Simulation summary

aluminium metaborate [No. 5] | DFT (r2SCAN) | formation energy per atom: -2.69 eV/atom
YSeF [Cmcm] | r2SCANh | formation energy per atom: -3.26 eV/atom
FeRuP4 [No. 10] | DFT (r2SCAN) | formation energy per atom: -0.54 eV/atom
CrVF4 [No. 12] | r2SCAN+rVV10 | formation energy per atom: -2.87 eV/atom